DFT results

| Formula | Space group | Case | Method | Binding energy of the lowest zero-momentum exciton [eV] |
|---|---|---|---|---|
| C6H12N2O4 | P-1 | at 2 GPa | HSE06+BSE | 2.535 |